First-principles data

CHfN2Zr2 [P3m1, #156] was studied in PBEsol, where its density of states within about 0.2 eV of the Fermi level equals 0.289 states/eV per atom, its Drude plasma energy (mean over directions) equals 7.150 eV, its Drude plasma energy (in the basal plane) equals 7.256 eV, its Drude plasma energy (along c) equals 6.934 eV, its resistivity times mean free path, ρλ (mean over directions) equals 8.801 10⁻¹⁶ Ω m² and its resistivity times mean free path, ρλ (in the basal plane) equals 8.549 10⁻¹⁶ Ω m². FeMnNi [Fmm2, #42] (-1% strain applied along the [100] axis) was studied in PBE, where its volume equals 11.0 Å³/atom. Within MACE-MPA-0 (machine-learned potential), CdMgS3Zn [P3m1, #156] is found to have a shear modulus (Hill average) of 21.51 GPa, a Young's modulus (Hill average) of 58.64 GPa, an elastic constant C11 of 99.41 GPa, an elastic constant C12 of 64.57 GPa, an elastic constant C13 of 46.83 GPa and an elastic constant C33 of 129.0 GPa. BaIn6Zr [P4/mmm, #123] was studied in PBEsol, where its theoretical band gap equals 0.00 eV.